Calculations on Ga2GeSb2Te7 (space group #164) with r2SCAN+rVV10 yield a volume of 29 Å³ per atom. With DFT (PBEsol), we obtain for MgZn2SSe2 (space group #119) a static dielectric constant of 9. Calculations on Cs3SO4F (space group P-43m) with HSE06 hybrid DFT yield a volume of 24 Å³ per atom. Calculations on the lutetium chromium oxide Lu2CrO6 (space group #121) (+1.5% shear strain between [110] and [001]) with r2SCAN meta-GGA yield a mean distance to the nearest neighbour of 1.896 Å, a shortest distance from Lu to its first shell of neighbours of 2.220 Å and a longest distance from Lu to its first shell of neighbours of 2.253 Å. Calculations on CaAg3Au2 intermetallic (space group #44) with PET-OMAD-S (machine-learned potential) yield a shear modulus (Hill average) of 33.35 GPa, a Young's modulus (Hill average) of 89.64 GPa, a highest zone-centre vibration of the computed cell of 243.1 cm⁻¹, an energy of mixing from CaAu5 and CaAg5 in the F-43m structure of -45.70 meV/atom, a Poisson's ratio (Hill average) of 0.344 and a longitudinal speed of sound in a polycrystal of 3.580 km/s. Calculations on HfGe5N8 (space group #82) with r2SCAN+D3(BJ) (remark: doubtful: the cell and its end members may not have kept one structure) yield an energy of mixing from Hf3N4 and Ge3N4 in the I-43d structure of 85.04 meV/atom. Calculations on NbGa intermetallic (space group #63) (-0.5% biaxial strain in the (010) plane) with HSEsol yield a calculated band gap of 0.0 eV. With BEEF-vdW, we obtain for NaAuS2 (space group P4/mbm) (remark: without LO-TO splitting) a highest zone-center phonon frequency of 313 cm⁻¹.